Calculated properties

When an inhibitor layer of octylphosphonic acid (bound by OctPO3H2 + OH* → PC8H18O3* + H2O) on methylated amorphous SiO2 (a model of SiOCH), with 2.8 Si-CH3 and 1.4 OH per nm² (1.45 nm² cell) is calculated with rev-vdW-DF2//r²SCAN+rVV10 (remark: r2SCAN+rVV10 missed its lab check on layers' densities and losses; another form might fill its gaps; one patch of a glass that a learned potential made; the slab may have a lower form), the number of molecules per unit area at saturation (until sites run out or further molecules gain over 0.7 eV less than the first) is 0.7 molecules per nm².
We ran rev-vdW-DF2//r²SCAN+rVV10 on an inhibitor layer of ethanethiol (bound by EtSH → C2H5S* + ½ H2) on bare Cu(111) (1.48 nm² cell) (remark: r2SCAN+rVV10 missed its lab check on layers' densities and losses) and found that its number of molecules per unit area at saturation (until sites run out or further molecules gain over 1.0 eV less than the first) is 6.1 molecules per nm².
We ran ωB97M-V//r²SCAN+rVV10 on an inhibitor layer of pyridine (bound by pyridine → pyridine*) on a-Al2O3 slab with 7.2 surface OH per nm² (surface cell area 1.11 nm²) (remark: r2SCAN+rVV10 missed its lab check on layers' densities and losses; one more molecule would fit; one patch of a glass that a learned potential made; the slab has a lower form) and found that its number of molecules per unit area at saturation (until sites run out or further molecules gain over 0.5 eV less than the first) is 0.9 molecules per nm².
When an inhibitor layer of p-toluidine (bound by toluidine → C7H8N* + ½ H2) on clean Ru(0001) surface (surface cell area 1.57 nm²) is calculated with rev-vdW-DF2//r²SCAN+rVV10 (remark: r2SCAN+rVV10 missed its lab check on layers' densities and losses), the number of molecules per unit area at saturation (until sites run out or further molecules gain over 2.0 eV less than the first) is 1.9 molecules per nm².
When an inhibitor layer of trimethoxy(propyl)silane (bound by Si(nPr)(OMe)3 + H* → SiC5H13O2* + CH4O) on O-covered TiN(111) (1 ML O in the sites the next N layer would occupy), 1/3 of the O carrying H (surface cell area 1.62 nm²) is calculated with r²SCAN+rVV10 (remark: this method missed its lab check on layers' densities and losses), the number of molecules per unit area at saturation (until sites run out or further molecules gain over 0.5 eV less than the first) is 1.8 molecules per nm².
We ran r²SCAN+rVV10 on an inhibitor layer of chlorotrimethylsilane (bound by SiMe3Cl → SiC3H9* + Cl*) on bare W(110) (1.48 nm² cell) (remark: this method missed its lab check on layers' densities and losses; its electronic state is in doubt) and found that its number of molecules per unit area at saturation (until sites run out or further molecules gain over 0.6 eV less than the first) is 2.0 molecules per nm².
When an inhibitor layer of diethyl sulfide (bound by Et2S → Et2S*) on a-HfO2 slab with 6.7 surface OH per nm² (surface cell area 1.19 nm²) is calculated with HSE06-D3(BJ)//r²SCAN+rVV10 (remark: r2SCAN+rVV10 missed its lab check on layers' densities and losses; one patch of a glass that a learned potential made; this layer may not form), the number of molecules per unit area at saturation (until sites run out or further molecules gain over 0.5 eV less than the first) is 0.8 molecules per nm².
We ran RPBE//r²SCAN+rVV10 on an inhibitor layer of C6H6 (bound by C6H6 → C6H5* + ½ H2) on clean Mo(110) surface (surface cell area 1.54 nm²) (remark: r2SCAN+rVV10 missed its lab check on layers' densities and losses) and found that its number of molecules per unit area at saturation (until sites run out or further molecules gain over 2.0 eV less than the first) is 2.6 molecules per nm².
We ran r²SCAN+rVV10 on an inhibitor layer of acetic acid (bound by AcOH + H* → C2H3O2* + H2) on Si(100)-(2×1), with one H on each dimer atom (1.18 nm² cell) (remark: this method missed its lab check on layers' densities and losses; this layer may not form) and found that its number of molecules per unit area at saturation (until sites run out or further molecules gain over 0.5 eV less than the first) is 6.8 molecules per nm².